DFT results

We ran RPBE at r2SCAN's lattice on a nearest-neighbor S_{O}–C_{Si} pair in low quartz (SiO2) (charge +1, C1 symmetry, local vibrational mode: the highest of 2, mainly a stretch of O-C) (remark: its lab check passed, but had no case like this) and found that its harmonic wavenumber is 1428 cm-1.
When the band of the bend of SiH bonded to three Si (10 modes per cell) at the reacting site before the step Si-H* + SiMe3(NMe2) → Si-SiMe3* + HNMe2 on H/Si(111) at 1 ML coverage (one H atop each surface Si) (slab model with a cell area of 1.2 nm²) is calculated with rev-vdW-DF2, the harmonic wavenumber (intensity-weighted mean) is 601 cm-1.
When a nearest-neighbor H_{i}–Hf_{Al} pair in sapphire (Al2O3) (charge -2, C1 symmetry, local vibrational mode: the 2nd highest of 3) is calculated with HSE06 at r2SCAN's lattice, the harmonic wavenumber is 1758 cm-1.
When the band of the bend of NH bonded to two Si (the higher in wavenumber of 2 such; one mode per cell) at the reacting site before the step N-H* + SiMe2(NMe2)2 → N-SiMe2(NMe2)* + HNMe2 on β-Si3N4(0001) with 6.0 NH2 and 6.0 NH per nm² (1.5 nm² cell) is calculated with rev-vdW-DF2 (remark: such values missed their lab check in r2SCAN+rVV10), the harmonic wavenumber is 1188 cm-1.
We ran rev-vdW-DF2 on the band of the bend of SiH bonded to two C and Si (the higher in wavenumber of 2 such; one mode per cell) at the reacting site after the step CH3(g) + H* → CH4(g) (at a surface Si atom) on H-covered 3C-SiC(001)-2×1 (1.5 nm² cell) (remark: the product may have lower forms; less sure, as it couples to atoms that were held) and found that its harmonic wavenumber is 725 cm-1.
We ran DFT (PBEsol) on the band of the bend of OH bonded to two Hf (the lower in wavenumber of 2 such; 4 modes per cell) on aminated monoclinic HfO2(001), with 3.8 bridging NH2 and 3.8 bridging OH per nm² (slab model with a cell area of 1.1 nm²) (remark: such values missed their lab check in r2SCAN+rVV10) and found that its harmonic wavenumber (intensity-weighted mean) is 887 cm-1.
When a nearest-neighbor H_{i}–v_{O} pair in m-ZrO2 (charge -1, at a 4-fold site of O, C1 symmetry, local vibrational mode: the 2nd highest of 2) is calculated with HSE06 at r2SCAN's lattice (remark: the structure may be metastable in r2SCAN), the harmonic wavenumber (72-site cell, one k-point) is 1114 cm-1.